## clean W(110) surface, reaction Mo(NtBu)2(NMe2)2 → Mo(NtBu)(NMe2)2* + NtBu* (Mo(NtBu)2(NMe2)2 = bis(tert-butylimido)bis(dimethylamido)molybdenum) at a full inhibitor layer of aniline (bound by aniline → C6H6N* + ½ H2; 2.7 per nm²), less one molecule per cell,, surface cell area 1.48 nm²
r2SCAN+rVV10 results
remark: not checked against measurements
reaction energy from the separated reactants to the adsorbed products: -1.67 eV

## a-HfO₂ (6.7 OH/nm²), reaction O-H* + HfCp(OMe)3 → O-Hf(C5H5)(OMe)2* + MeOH (HfCp(OMe)3 = (cyclopentadienyl)trimethoxohafnium) at a full inhibitor layer of acetic acid (bound by AcOH + OH* → C2H3O2* + H2O; 6.7 per nm²), less one molecule per cell,, 1.19 nm² surface unit cell, gas-phase pressure of 10 Pa
transition-state theory on HSE06-D3(BJ)//r2SCAN+rVV10 results
remark: not checked against measurements; a spectator ligand has slipped on or left its metal; an unconfirmed saddle; one patch of a glass that a learned potential made; other bonds change too; with estimated vibrations
log10 of the net rate per site in s⁻¹ at 150 °C, ignoring competing reactions: -8.4
log10 of the net rate per site in s⁻¹ at 250 °C, ignoring competing reactions: -8.2
log10 of the net rate per site in s⁻¹ at 350 °C, ignoring competing reactions: -8.1

## (2×1)-O/Mo(110) with 1/2 ML of O at 3-fold sites, reaction MoCl5 → MoCl4* + Cl* at a full inhibitor layer of aniline (bound by aniline → C6H6N* + ½ H2; 3.9 per nm²), less one molecule per cell,, 1.82 nm² surface unit cell, gas-phase pressure of 10 Pa
transition-state theory on r2SCAN+rVV10 results
remark: not checked against measurements; the adsorbed precursor is ionized, so this holds only at about one per cell; with estimated vibrations
log10 of forward reaction events per site per second at 400 °C, disregarding the reverse reaction: 4.1

## methylated amorphous SiO₂ with 2.8 Si-CH₃/nm² and 1.4 OH/nm² (model of SiOCH), reaction O-H* + Ru(acac)3 → O-Ru(acac)2* + Hacac (Ru(acac)3 = tris(acetylacetonato)ruthenium) at a full inhibitor layer of (dimethylamino)trimethylsilane (bound by SiMe3(NMe2) + H* → SiC3H9* + C2H7N; 0.7 per nm²), 1.45 nm² surface unit cell, gas-phase pressure of 10 Pa
transition-state theory on r2SCAN+rVV10 results
remark: not checked against measurements; an unconfirmed saddle; crowded by its periodic images; one patch of a glass that a learned potential made; the separated products may be too high; the slab may have a lower form; with estimated vibrations
log10 of the net rate per site in s⁻¹ at 150 °C, ignoring competing reactions: -14.3
log10 of the net rate per site in s⁻¹ at 250 °C, ignoring competing reactions: -11.8
log10 of the net rate per site in s⁻¹ at 350 °C, ignoring competing reactions: -10.6

## (2×2) oxygen-covered Ru(0001) surface (¼ ML in threefold hcp sites), MoO2Cl2 adsorbed on a full inhibitor layer of aniline (bound by aniline → C6H6N* + ½ H2; 4.0 per nm²), 1.76 nm² surface unit cell, gas-phase pressure of 10 Pa
transition-state theory on r2SCAN+rVV10 results
remark: not checked against measurements; with estimated vibrations
log10(equilibrium coverage) of the molecularly adsorbed species at 400 °C, as a fraction of sites and with reactions neglected: -7.9

## clean Cu(111) surface, reaction Ru(tmm)(CO)3 → Ru(CO)3* + tmm* (Ru(tmm)(CO)3 = tricarbonyl(trimethylenemethane)ruthenium) at a full inhibitor layer of butyltrihydroxysilane (bound by Si(nBu)(OH)3 → SiC4H11O3* + ½ H2; 5.4 per nm²), 1.48 nm² surface unit cell, gas-phase pressure of 10 Pa
transition-state theory on r2SCAN+rVV10 results
remark: not checked against measurements; a surface atom is drawn up, over an unknown barrier; from a constrained structure, not a true saddle; its electronic state is in doubt; the final products' energy is unknown; the reference layer relaxed to a lower form; with estimated vibrations
log10 of the net rate per site in s⁻¹ at 150 °C, ignoring competing reactions: -46.9
log10 of the net rate per site in s⁻¹ at 250 °C, ignoring competing reactions: -38.0
log10 of the net rate per site in s⁻¹ at 350 °C, ignoring competing reactions: -31.9

## clean (100)-oriented TiN surface, reaction [C6H6N]* + GaMe3 → Me* + [C6H6N]GaMe2 (GaMe3 = trimethylgallium) at a full inhibitor layer of aniline (bound by aniline → C6H6N* + ½ H2; 4.5 per nm²), 1.78 nm² surface unit cell, gas-phase pressure of 10 Pa
transition-state theory on optB88-vdW//r2SCAN+rVV10 results
remark: not checked against measurements; a higher saddle may lie on the way; from a constrained structure, not a true saddle; with estimated vibrations
log10 of the first-order rate constant for reaction of the adsorbed species, in s⁻¹, at 250 °C: -13.8

## amorphous Si3N4 with 4.3 NH2 and 4.3 NH per nm², reaction Ru(tmm)(CO)3 → Ru(tmm)(CO)2* + CO (Ru(tmm)(CO)3 = tricarbonyl(trimethylenemethane)ruthenium) at a full inhibitor layer of 1,2-ethanedithiol (bound by ethanedithiol + NH2* → C2H5S2* + NH3; 3.4 per nm²), 1.16 nm² cell
ωB97M-V//r2SCAN+rVV10 results
remark: not checked against measurements; its edge-sharing tetrahedra may be unusually reactive; one patch of a glass that a learned potential made; the reference layer relaxed to a lower form; the slab has a lower form
transition-state energy relative to the separated reactants: 1.58 eV
change in transition-state energy on inhibition, inhibited minus uninhibited, most favourable site on each surface: 0.73 eV
reaction energy from the separated reactants to the adsorbed products: 1.50 eV
ΔE, separated reactants → separated products: 1.48 eV

## a-Al₂O₃ (7.2 OH/nm²), reaction [C6H6N]* + GaCl3 → Cl* + [C6H6N]GaCl2 at a full inhibitor layer of aniline (bound by aniline + OH* → C6H6N* + H2O; 4.5 per nm²), surface cell area 1.11 nm²
r2SCAN+rVV10 results
remark: not checked against measurements; an unconfirmed saddle; one patch of a glass that a learned potential made; the slab has a lower form
transition-state energy relative to the separated reactants: 1.08 eV
activation energy Ea referenced to the adsorbed state: 1.73 eV